DFT results

crystal  functional  nearest surface Si distance from adsorbate Ti [angstrom]  nearest-neighbor distance from adsorbate Ti to surface Ti [angstrom]  nearest surface Ti distance from adsorbate Cl [angstrom]  intra-adsorbate Ti–C bond length [angstrom]  max. C-H bond length (adsorbate) [angstrom]  max. Ti-Cl bond length (adsorbate) [angstrom]
Ti(CH3)Cl2 adsorbed on the (131) surface of C54-phase TiSi2 with mixed Si/Ti termination (lattice parameters a < b < c)  rev-vdW-DF2  2.60  3.10  2.42  2.08  1.12  2.38